Computed values

transition-state theory on r2SCAN+rVV10 predicts that the reaction Si-O + H2 → Si-H + H-O of one molecule with one Si-O bond in amorphous SiO2 of ordinary density, built by bond switching (at one 1.61 Å bond picked as typical, with the attacked Si bonded to 4 O, and the leaving O to 2 Si at an angle of 146° to the bond) (remark: not checked against measurements; the glass is a bond-switching model; may be several orders of magnitude too high; no tunnelling or back reaction) has a log₁₀ k (k in s⁻¹, from the reactant complex, 25 °C) of -29.1 and a log10 of the number of reactions per bond per second at 25 °C when equilibrated with the gas at 1 bar of -37.0.
rev-vdW-DF2 + harmonic transition-state theory gives inward migration of nitrogen at the Al/Ru-terminated (110) surface of RuAl (the most weakly bound atom of an adsorbed layer of 5.3 N atoms/nm² (4 per cell), with the others left on the surface, from its most stable site on the surface to that up to 2.15 Å deep) (remark: not checked against measurements) a base-10 logarithm of the rate constant in s⁻¹ at 200 °C of -0.7, a base-10 logarithm of the rate constant in s⁻¹ at 300 °C of 1.7 and a base-10 logarithm of the rate constant in s⁻¹ at 400 °C of 3.4.
RPBE + harmonic transition-state theory on rescaled rev-vdW-DF2 geometries and vibrations predicts that inward diffusion of F at the Si-terminated C49-TiSi2(021) surface (axes a < c < b, 1.2 F atoms/nm², from its most stable site up to 2.37 Å deep to that 2.37 to 4.73 Å deep) (remark: not checked against measurements; the real surface would probably be partly covered by its own adatoms; a host atom moved far off its site; metastable, as a structure with a displaced host atom lies lower; a lower route may have been missed) has a base-10 logarithm of the rate constant in s⁻¹ at 200 °C of 1.8, a base-10 logarithm of the rate constant in s⁻¹ at 300 °C of 3.7 and a base-10 logarithm of the rate constant in s⁻¹ at 400 °C of 5.0.
RPBE + harmonic transition-state theory on rescaled rev-vdW-DF2 geometries and vibrations gives N outdiffusion at Mo(321) (stepped surface) (the most weakly bound atom of an adsorbed layer of 10.8 N atoms/nm² (6 per cell), with the others left on the surface, from its most stable site 2.15 to 4.3 Å deep to that up to 2.15 Å deep) (remark: not checked against measurements; a whole plane shifted sideways, so it may depend on the slab's size) a base-10 logarithm of the rate constant in s⁻¹ at 200 °C of 0.1, a base-10 logarithm of the rate constant in s⁻¹ at 300 °C of 2.3 and a base-10 logarithm of the rate constant in s⁻¹ at 400 °C of 3.9.
RPBE + harmonic transition-state theory on rescaled rev-vdW-DF2 geometries and vibrations predicts that N outdiffusion at Ru(10-15) (stepped surface) (the most weakly bound atom of an adsorbed layer of 9.9 N atoms/nm² (10 per cell), with the others left on the surface, from its most stable site 2.15 to 4.3 Å deep to that up to 2.15 Å deep) (remark: not checked against measurements) has a base-10 logarithm of the rate constant in s⁻¹ at 200 °C of 3.0, a base-10 logarithm of the rate constant in s⁻¹ at 300 °C of 4.8 and a base-10 logarithm of the rate constant in s⁻¹ at 400 °C of 6.0.
rev-vdW-DF2 + harmonic transition-state theory predicts that inward migration of N at the Al3Ta(110) surface with Al termination (the most weakly bound atom of an adsorbed layer of 4.3 N atoms/nm² (3 per cell), with the others left on the surface, from its most stable site on the surface to that up to 2.15 Å deep) (remark: not checked against measurements) has a base-10 logarithm of the rate constant in s⁻¹ at 200 °C of 0.6, a base-10 logarithm of the rate constant in s⁻¹ at 300 °C of 2.8 and a base-10 logarithm of the rate constant in s⁻¹ at 400 °C of 4.3.
r2SCAN+rVV10 + harmonic transition-state theory on rescaled rev-vdW-DF2 geometries and vibrations predicts that outward diffusion of N at the ferromagnetic Ni(111) surface (the most weakly bound atom of an adsorbed layer of 4.2 N atoms/nm² (2 per cell), with the others left on the surface, from its most stable site up to 2.15 Å deep to that on the surface) (remark: not checked against measurements; the saddle leads to a state with another adatom moved) has a base-10 logarithm of the rate constant in s⁻¹ at 200 °C of 8.9, a base-10 logarithm of the rate constant in s⁻¹ at 300 °C of 9.6 and a base-10 logarithm of the rate constant in s⁻¹ at 400 °C of 10.2.
BEEF-vdW + harmonic transition-state theory on rescaled rev-vdW-DF2 geometries and vibrations gives outward diffusion of H at the Si-terminated Mo3Si(110) surface (the most weakly bound atom of an adsorbed layer of 10.3 H atoms/nm² (7 per cell), with the others left on the surface, from its most stable site 2.15 to 4.3 Å deep to that up to 2.15 Å deep, no tunneling) (remark: not checked against measurements) a base-10 logarithm of the rate constant in s⁻¹ at 200 °C of 10.0, a base-10 logarithm of the rate constant in s⁻¹ at 300 °C of 10.6 and a base-10 logarithm of the rate constant in s⁻¹ at 400 °C of 11.0.
RPBE + harmonic transition-state theory on rescaled rev-vdW-DF2 geometries and vibrations gives inward migration of N at the ZrSi2(021) surface with Si termination (axes c < a < b, the most weakly bound atom of an adsorbed layer of 9.8 N atoms/nm² (6 per cell), with the others left on the surface, from its most stable site on the surface to that up to 2.58 Å deep) (remark: not checked against measurements; the layer reconstructs the surface, and other reconstructions may be lower) a base-10 logarithm of the rate constant in s⁻¹ at 200 °C of 7.5, a base-10 logarithm of the rate constant in s⁻¹ at 300 °C of 8.5 and a base-10 logarithm of the rate constant in s⁻¹ at 400 °C of 9.1.
r2SCAN+rVV10 + harmonic transition-state theory on rescaled rev-vdW-DF2 geometries and vibrations predicts that diffusion of subsurface O toward the Si-terminated tetragonal WSi2(112) surface (the most weakly bound atom of an adsorbed layer of 4.8 O atoms/nm² (4 per cell), with the others left on the surface, from its most stable site 2.15 to 4.3 Å deep to that up to 2.15 Å deep) (remark: not checked against measurements; a lower route may have been missed) has a base-10 logarithm of the rate constant in s⁻¹ at 200 °C of 5.1, a base-10 logarithm of the rate constant in s⁻¹ at 300 °C of 6.5 and a base-10 logarithm of the rate constant in s⁻¹ at 400 °C of 7.5.
r2SCAN+rVV10 + harmonic transition-state theory on rescaled rev-vdW-DF2 geometries and vibrations predicts that inward migration of nitrogen at the Si/Ti-terminated (210) surface of TiSi (axes b < c < a, 1.0 N atoms/nm², from its most stable site up to 2.15 Å deep to that 2.15 to 4.3 Å deep) (remark: not checked against measurements) has a base-10 logarithm of the rate constant in s⁻¹ at 200 °C of -2.9, a base-10 logarithm of the rate constant in s⁻¹ at 300 °C of -0.2 and a base-10 logarithm of the rate constant in s⁻¹ at 400 °C of 1.8.
rev-vdW-DF2 + harmonic transition-state theory predicts that outward diffusion of Cl at the Cu(100) surface (1.7 Cl atoms/nm², from its most stable site 2.15 to 4.3 Å deep to that on the surface) (remark: not checked against measurements; metastable, as a structure with a displaced host atom lies over 1 eV lower; a lower route may have been missed; the saddle leads to a state with a displaced host atom) has a base-10 logarithm of the rate constant in s⁻¹ at 200 °C of 11.9, a base-10 logarithm of the rate constant in s⁻¹ at 300 °C of 12.1 and a base-10 logarithm of the rate constant in s⁻¹ at 400 °C of 12.2.